Calculated properties

Formula; Theory; Stiffness matrix element C33 [GPa]; Stiffness matrix element C44 [GPa]; Stiffness matrix element C66 [GPa]
L10 IrNb; optB86b-vdW; 459; 139; 49.7
anti-NiAs-type chromium monohydride; vdW-DF-cx; 494; 201; 140